Computed values

bilayer of BiTeCl (Te-Bi-Cl from the bottom) in AbC AcB stacking, sites lettered from the bottom, anions in capitals | DFT (LDA) (remark: not checked against measurements) | interlayer spacing between the facing atomic planes: 2.867 Å | electrostatic potential step (vacuum above minus below): -1696.5 mV | interlayer shear mode of rigid layers: 13.2 cm-1 | interlayer breathing mode of rigid layers: 24.7 cm-1
bilayer of α-In2Se3-type Al2Se3 (fourfold side down) in AbBcA BaAcB stacking, sites lettered from the bottom, anions in capitals | r²SCAN+rVV10 (remark: rough, as the gap is nearly or fully closed) | interlayer spacing between the facing atomic planes: 3.343 Å | interlayer shear mode of rigid layers: 13.2 cm-1 | interlayer breathing mode of rigid layers: 25.7 cm-1
a bilayer of WSSe (Se-W-S from the bottom) on WSSe (S-W-Se from the bottom) in AbA BcB stacking, under a vertical pressure of 8 GPa, sites lettered from the bottom, anions in capitals | r²SCAN+rVV10 (remark: not checked against measurements) | interlayer spacing between the facing atomic planes: 2.783 Å | electrostatic potential step (vacuum above minus below): -107.6 mV | interlayer shear mode of rigid layers: 29.0 cm-1 | interlayer breathing mode of rigid layers: 52.5 cm-1 | splitting of the top two valence bands at K: 147 meV | mean electrostatic potential at the upper layer's atoms minus the lower's: -103.8 mV
AbC AbC-stacked parallel MgCl₂-on-HfS₂ heterobilayer, sites lettered from the bottom, anions in capitals, strained to a common lattice | r²SCAN+rVV10 (remark: not checked against measurements) | interlayer spacing between the facing atomic planes: 3.099 Å | electrostatic potential step (vacuum above minus below): 89.6 mV | interlayer shear mode of rigid layers: 18.7 cm-1 | interlayer breathing mode of rigid layers: 37.8 cm-1 | electron transfer from the lower layer to the upper: -2.15 ×10¹² cm⁻²
ZrSSe stacked AbC AcB on a SnSe₂ layer, its Se side down and S side up (Se-Zr-S), sites lettered from the bottom, anions in capitals, strained to a common lattice | optB86b-vdW (remark: not checked against measurements; sensitive to the choice of valence shells) | interlayer spacing between the facing atomic planes: 3.098 Å